Calculated properties

compound  space group  theory  formation energy [eV/atom]  experiment
Ag24BiO4(PO4)7  I23  r2SCANh  -1.1  -
Cr5O12  Ia-3d  r2SCAN+U  -1.8  Cr5O12 (Pbcn): formation enthalpy -2888.9 kJ/mol (298 K)